When 3C-SiC is calculated with PET-MAD-S 1.6 (machine-learned potential), the ΔE relative to R3m is -2.29 meV atom⁻¹.